Calculated properties

PBE predicts that the NbW₂Mo₂ (010) surface (Cm, No. 8) (6.8 Å thin film) has a mean distance to the nearest neighbour of 2.689 Å, a distance between the film's outermost nuclei of 4.552 Å and a shortest distance between two atoms of 2.668 Å.